Compound & Symmetry & Case & Theory & Separation between the cadmium atom and each of its 4 nearest carbon atoms [Å] & Force constant k of the Cd–C stretch (4 nearest C atoms) [eV/Å²] \\
\hline
4H-SiC & P63mc & Cd on Si's site, 4H polytype, hexagonal (h) Si site, charge -2 & DFT (r2SCAN) & 2.15 & 8.9 \\
C & Fd-3m & Cd on C's site, charge +1, 3 unpaired electrons & DFT (r2SCAN) & 1.93 & 23.4 \\